Task: estimate the HSE06 result for a Mo interstitial defect in B-Ta2O5 (C2/c) (with the pure elements as reservoirs) (remark: a lower state may be missing; a hybrid suits this metal reservoir poorly; not checked against measurements).
Answer: formation energy with the Fermi level at midgap -1.63 eV, equilibrium charge state for a mid-gap Fermi level 4 e, formation energy in the +5 charge state with the Fermi level at the valence band maximum -13.40 eV, formation energy in the +4 charge state with the Fermi level at the valence band maximum -11.15 eV, formation energy in the +3 charge state with the Fermi level at the valence band maximum -8.48 eV and formation energy in the +2 charge state with the Fermi level at the valence band maximum -5.03 eV

Q: What does transition-state theory on r2SCAN+rVV10 (no better than guessing on published processes) give for the initial uptake of tetrakis(dimethylamido)titanium after the inhibitor acetic acid (100 Pa; a full layer wherever it stays) on bare Ru(0001) surface relative to amorphous SiO2 with 4.1 OH nm⁻² (precursor at 10 Pa) (remark: this method missed its lab check on sticking probabilities; first steps on ideal surfaces, not a film's selectivity; one patch of a glass that a learned potential made; the slab has a lower form; this approach missed its lab check on selectivity; uptake on Ru(0001) is rough; uptake on SiO2 is rough)?
A: The log10 of the Ru(0001)/SiO2 uptake rate ratio at 150 °C is -37.6 and the log10 of the Ru(0001)/SiO2 uptake rate ratio at 250 °C is -30.7.

Q: What does r2SCAN give for an In atom (with a share of the trapped electrons; neighbours O at 2.16, 2.19 and 2.20 Å; nearest metal Zn at 2.75 Å; 3.31 Å from the defect) at interstitial H (charge -1; as a hydroxyl; nearest metals Zn at 2.4 Å, Zn at 2.5 Å, Zn at 2.6 Å, In at 2.8 Å and Zn at 3.1 Å) in amorphous In-Ga-Zn oxide (In:Ga:Zn = 1:1:2) (remark: not checked against measurements; a learned potential made the glass; it may ionize in a larger cell; metals trap two of the electrons, and in HSE06 such forms are almost never as stable as charge +1; without the cell's charged background, about 0.2 eV higher per unit of positive charge; with the core hole its sign may differ)?
A: The initial-state In 1s core-level binding energy shift relative to the In average in the defect-free film is -0.22 eV and the In 1s BE shift (initial state only, same atom, defective minus pristine) is -0.27 eV.

Task: estimate the harmonic transition-state theory on RPBE//rev-vdW-DF2 result for the reaction Al(Me-amd)(CH3)2* → Al(CH3)2* + Me-amd* on Al/Sc-terminated Al3Sc(111) (Me-amd: N,N'-dimethylacetamidinate).
Answer: log10 kb (s⁻¹ per site, unit coverages) at 300 °C 6.1 and reactive sticking coefficient at 300 °C (log10) -17.2

Q: What does scalar-relativistic CCSD(T) give for a pair of neutral Sc and Ti atoms in vacuum (lowest electronic state found, relative to the separate atoms) (remark: not checked against measurements; less sure, as one determinant describes the pair poorly)?
A: The interaction energy at a separation of 2 Å is 0.329 eV.

Q: What does scalar-relativistic Hartree-Fock give for an isolated pair of neutral Sc and Hg atoms (lowest electronic state found, head-on collision, by centre-of-mass energy) (remark: not checked against measurements)?
A: The minimum approach distance at an energy of 1000 eV is 0.643 angstrom and the minimum approach distance at an energy of 3000 eV is 0.4552 angstrom.

Q: What does harmonic transition-state theory on rev-vdW-DF2 give for the surface reaction HN(CH3)2(ad) → N(CH3)2(ad) + H(ad) on the Si termination of tetragonal MoSi2(112) in the presence of preadsorbed Si (14.5 atoms per nm²) (1.24 nm² cell) (remark: this method missed its lab check on clean surfaces' barriers; the surface itself rearranges; the layer rearranges into a higher form than its reference, and a lower one may exist; the layer is metastable)?
A: The base-10 logarithm of the forward reaction rate constant in s⁻¹ at 200 °C is 6.7, the base-10 logarithm of the forward reaction rate constant in s⁻¹ at 300 °C is 7.8 and the base-10 logarithm of the forward reaction rate constant in s⁻¹ at 400 °C is 8.6.

Q: What does PBEsol + SOC + Landauer transport give for the fcc Ir(111) / CsCl-type RuAl(110) junction (listed from the bottom up, matched at 15:8 surface cells, strained by up to 1.7%, close-packed rows parallel) (remark: the same calculation in r2SCAN missed its lab check on sharp joins of pure metals; an idealized interface)?
A: The ASR (area-specific resistance) is 1.08 fΩ m², the electron reflection coefficient R (mean), bottom Ir side incidence is 67.5 %, the mean backscattering probability for electrons from the upper RuAl is 57.0 % and the Landauer conductance per unit area is 0.5782 ×10¹⁵ S/m².

Task: estimate the scalar-relativistic r2SCAN result for a pair of neutral Ti and Rb atoms in vacuum (lowest electronic state found).
Answer: highest occupied molecular orbital (HOMO) energy at r = 0.25 Å -1.82 eV, highest occupied molecular orbital (HOMO) energy at r = 0.3 Å -3.15 eV, highest occupied molecular orbital (HOMO) energy at r = 0.35 Å -3.32 eV, highest occupied molecular orbital (HOMO) energy at r = 0.4 Å -2.33 eV, highest occupied molecular orbital (HOMO) energy at r = 0.45 Å -2.35 eV and highest occupied molecular orbital (HOMO) energy at r = 0.5 Å -2.44 eV

Task: estimate the CCSD(T)//ωB97X-D3(BJ) result for e + MoSF4 → S + MoF4+ + 2e (dissociative ionization, gas phase) (remark: not checked against measurements; some of this molecule's thresholds have a large triples correction).
Answer: reaction threshold energy from thermochemistry at 0 K 13.40 eV

Q: What does ωB97X-D3(BJ) give for gaseous TaCl4(OSiH3)⁻ (doublet, anion of: tetrachloro(siloxo)tantalum)?
A: The zero-point vibrational energy is 0.942 eV.

Task: estimate the B2GP-PLYP-D3(BJ)//ωB97X-D3(BJ) result for the gas-phase dissociation In(NEtMe)2 → In(NEtMe) + NEtMe (remark: not checked against measurements).
Answer: energy required to break the bond at T = 0 K 0.61 eV